With ωB97M-V//ωB97X-D3(BJ), we obtain for gaseous Ni(PH3) (name: (phosphine)nickel) a Ni 4s contribution to the orbital occupied by the extra electron at the optimized anion geometry of 65 %, a Ni 3d contribution to the orbital occupied by the extra electron at the optimized anion geometry of 14 %, a H 1s contribution to the orbital occupied by the extra electron at the optimized anion geometry of 7 %, a residual weight of the relaxed anion's extra-electron orbital after projecting out the occupied free-atom shells of 7 % and an rms radius of the added electron's orbital at the anion equilibrium geometry of 2.4 Å.

With ωB97M-V//ωB97X-D3(BJ), we obtain for gaseous Ni(EtCp) (name: (ethylcyclopentadienyl)nickel) (remark: a ground state's spin is unsure) a Ni 4s contribution to the orbital occupied by the extra electron at the optimized anion geometry of 74 %, a residual weight of the relaxed anion's extra-electron orbital after projecting out the occupied free-atom shells of 21 % and an rms radius of the added electron's orbital at the anion equilibrium geometry of 2.3 Å.